Crystal, Case, Method, Remark, Result, experiment
B1 lead sulfide, "selenium substituting for lead, 1/16 substitution", HSE06, "doubtful: a hybrid seldom loses a moment, so this one has probably kept a false state from its start", calculated largest gap near EF 0.459 eV; calculated energy gap between occupied and unoccupied states 0.000 eV; total spin magnetic moment of the cell 0.000 μB; maximum spin magnetic moment on a single atom 0.000 μB, undoped PbS (Fm-3m): band gap 0.42 eV (300 K)
Cr3Si-type Mo3Pt, "iron substituting for molybdenum, 1/24 substitution", r²SCAN, -, density of electronic states g(E) within roughly 0.4 eV on either side of the Fermi level 0.959 states/eV per atom; near-EF spin polarization -3.35 %; total spin magnetic moment of the cell 1.978 μB; maximum spin magnetic moment on a single atom 2.977 μB, -